GeSi3W2 (No. 38) by r²SCAN → resistivity ρ at 300 K 12.5 μΩ-cm
W, ε_[110] = +1.5%, uniaxial by PBEsol → resistivity ρ at 300 K 5.3 μΩ-cm; vs experimental value: unstrained W (bcc, Im-3m): resistivity 5.65 μΩ cm (300 K)
vanadium molybdenum arsenide VMoAs2 (No. 164) by PBEsol → resistivity ρ at 300 K 29.1 μΩ-cm
Sr-Mg-Cu-Ga compound SrMgCuGa (No. 160) by r²SCAN → resistivity ρ at 300 K 23.9 μΩ-cm
Sr-Cu-Ga compound SrCu2Ga (No. 166) by r²SCAN → resistivity ρ at 300 K 14.4 μΩ-cm
TaTiN2 (Pmma), on the lattice of TaMoN2 by PBEsol → resistivity ρ at 300 K 20.0 μΩ-cm
Nb-Pt-Al compound NbPt2Al (No. 123) by r²SCAN → resistivity ρ at 300 K 19.4 μΩ-cm
Ba-Ir compound Ba2Ir (No. 186) by r²SCAN → resistivity ρ at 300 K 95.1 μΩ-cm